DFT results

CuAu-ordered In$_{0.5}$Ga$_{0.5}$Sb by PBE+D3(BJ) => atomic volume 32 Å3/atom
tetragonal Sc$_2$BC$_2$ (space group I4/mmm) by PET-OMat-S (machine-learned potential) => atomic volume 12 Å3/atom
orthorhombic MgZn$_2$O$_3$ (space group Cmc2$_1$) by r2SCAN meta-GGA => atomic volume 12 Å3/atom
ZnSiN2 (space group R3m) by DFT (PBE) => atomic volume 11 Å3/atom